Computed values

Within r2SCAN meta-GGA, interstitial B in zinc-blende AlP [F-43m] (charge +1) is found to have a distance from B to P (the nearest P) of 1.73 Å, a stretching force constant between B and P (the nearest P) of 29.5 eV/Å², a distance from B to Al (the nearest Al) of 2.03 Å, a stretching force constant between B and Al (the nearest Al) of 13.7 eV/Å², a distance from B to Al (the 2nd to 4th nearest Al) of 2.98 Å and a stretching force constant between B and Al (the 2nd to 4th nearest Al) of 0.6 eV/Å².
A defect pair of a S atom occupying a N lattice site and an O atom occupying a N lattice site in wurtzite aluminum nitride [P63mc, #186] (charge +1, spin 1/2, about C1 symmetry, nucleus: O with 4 Al at 1.87 to 2.04 Å, part of the defect, 1.97 Å from the atom with the most spin) was studied in HSE06 hybrid DFT (remark: this charge is never the stable one), where its net p spin on the atom (in its PAW sphere) equals 0.049 electrons.
the reaction Ti(N(CH3)2)2Cl2* → Ti(N(CH3)2)2Cl* + Cl* on Al-terminated Al3Ti(110) precovered with 2.9 N(CH3)2 per nm² (1.4 nm² cell) was studied in RPBE//rev-vdW-DF2 (remark: the barrier may be too high, as the path starts above the reactants' lowest state; the program warned about an electronic state; the layer rearranges into a higher form than its reference, and a lower one may exist), where its energy of the transition state relative to the gas-phase reactant equals 2.97 eV and its energy of the transition state less that on the clean surface, both relative to the gas equals 2.74 eV.
Interstitial As in MgO [Fm-3m] (charge -1) was studied in HSE06 (partly with r²SCAN force constants) + T-matrix (remark: not checked against measurements; the defect's scattering is probably a little low; a charged defect's resonance can depend on the cell's size), where its lowest resonant phonon-scattering frequency (sharp or broad, from the scattering phase shifts) equals 3.0 THz.